First-principles data

| compound | space group | system | method | remark | result |
|---|---|---|---|---|---|
| Ba2Pt4Ga3Sb | C222 | neutral antisite Sb on the Pt sublattice (Sb_Pt) (site 1 of 3), simulation box of 30 atoms | rMS-RPBEl | - | density of states within about 0.4 eV of the Fermi level 0.409 states/eV per atom |
| Cu5In | Cmmm | Cu-site Ni (Ni_Cu) (site 1 of 3), substitution level 1/30 | PBEsol | - | density of states within about 0.4 eV of the Fermi level 0.324 states/eV per atom |
| HfGaS | P4/nmm | - | PBEsol | - | density of states within about 0.4 eV of the Fermi level 0.359 states/eV per atom |
| ScFeSi | P4/nmm | Fe-site Cu (Cu_Fe), substitution level 1/8 | PBEsol | - | density of states within about 0.4 eV of the Fermi level 0.865 states/eV per atom |
| RhCo6Ni2Al3 | Fmmm | neutral Al vacancy (V_Al) (next to 8 Co, 3 Ni and 1 Rh), simulation box of 36 atoms | r2SCAN+rVV10 | - | density of states within about 0.4 eV of the Fermi level 0.729 states/eV per atom; spin polarisation near the Fermi level -55.70 %; net spin moment of the cell 35.67 μB; largest spin moment on one atom 1.993 μB |
| filled skutterudite ThPt4Ge12 | - | neutral Th self-interstitial (Th_i), simulation box of 34 atoms | HSE06 | - | density of states within about 0.4 eV of the Fermi level 0.298 states/eV per atom |
| LaPt3Al2 | P6/mmm | - | HISS | - | density of states within about 0.4 eV of the Fermi level 0.277 states/eV per atom |
| Ta3V2CN4 | P-6m2 | - | PBEsol | - | density of states within about 0.4 eV of the Fermi level 0.410 states/eV per atom |
| Fe3S8 | R-3 | neutral S vacancy (V_S) (4-fold site), simulation box of 33 atoms | r2SCAN | - | density of states within about 0.4 eV of the Fermi level 0.287 states/eV per atom; spin polarisation near the Fermi level -40.34 %; net spin moment of the cell 8.001 μB; largest spin moment on one atom 1.200 μB |
| SrPdGe3 | Fmm2 | - | PBEsol | - | density of states within about 0.4 eV of the Fermi level 0.331 states/eV per atom |
| Mo3VS3Se5 | P3m1 | Te substituting for Se (site 4 of 5), 1 in 15 | r2SCAN | - | density of states within about 0.4 eV of the Fermi level 0.207 states/eV per atom; spin polarisation near the Fermi level -11.49 %; net spin moment of the cell 3.063 μB; largest spin moment on one atom 1.056 μB |
| 1T-niobium disulfide | - | S-site Sb (Sb_S), substitution level 1/18 | r2SCAN+D3(BJ) | - | density of states within about 0.4 eV of the Fermi level 0.472 states/eV per atom |
| CaZr3N4 | P6_3/mmc | neutral Ca vacancy (V_Ca), simulation box of 48 atoms | HSEsol | - | density of states within about 0.4 eV of the Fermi level 0.174 states/eV per atom |
| NiAu5Cu6 | Cmmm | - | r2SCAN | - | density of states within about 0.4 eV of the Fermi level 0.320 states/eV per atom |
| CaMg8Y3 | P3m1 | neutral Y vacancy (next to 12 Mg and 4 Y), 36-atom cell | PBEsol | - | density of states within about 0.4 eV of the Fermi level 0.947 states/eV per atom |
| MgSc4AgZn2 | C2/m | - | WC | - | density of states within about 0.4 eV of the Fermi level 0.941 states/eV per atom |
| Ti3VMn4 | P4/mmm | - | vdW-DF3-opt2 | doubtful: the average over energy may be far from the value at the Fermi level itself, and can even change the other way | density of states within about 0.4 eV of the Fermi level 1.016 states/eV per atom |
| Zr2AgIn | I4/mmm | neutral In vacancy, 32-atom cell | HSE06 | - | density of states within about 0.4 eV of the Fermi level 0.825 states/eV per atom |
| Ta2WMo2Si3 | C2/c | Ti substituting for Ta, 1 in 8 | PBEsol | - | density of states within about 0.4 eV of the Fermi level 0.506 states/eV per atom |
| TiBr2I | Cmcm | Ti-site Ni (Ni_Ti), substitution level 1/8 | rVV10 | doubtful: the cells may be in different spin or electronic states, so their differences needn't come from the stated change | density of states within about 0.4 eV of the Fermi level 0.855 states/eV per atom; spin polarisation near the Fermi level -7.39 %; net spin moment of the cell 1.764 μB |
| V6CrOs3Ru2 | Immm | - | HSE06 | - | density of states within about 0.4 eV of the Fermi level 0.819 states/eV per atom; energy of mixing from V6CrRu5 and V6CrOs5 in the Immm structure -10.96 meV/atom |
| Ni2Cu4Al | R3m | - | r2SCAN | - | density of states within about 0.4 eV of the Fermi level 0.622 states/eV per atom; spin polarisation near the Fermi level -26.54 %; largest spin moment on one atom 0.479 μB |
| Nb2SSeTe2 | P3m1 | neutral Se vacancy (V_Se), simulation box of 24 atoms | r2SCAN-L | doubtful: the cells may differ in a second way, such as a distortion that only some of them made, so their differences needn't come from the stated change | density of states within about 0.4 eV of the Fermi level 0.537 states/eV per atom |
| Sr2Rh4CuSb3 | C222 | Rh-site Pt (Pt_Rh) (site 1 of 3), substitution level 1/12 | r2SCAN | - | density of states within about 0.4 eV of the Fermi level 0.630 states/eV per atom |